{"compound": "Y2Ni3Rh", "space_group": "R-3m, No. 166", "method": "DFT (r2SCAN)", "volume [Å³/atom]": 15.7}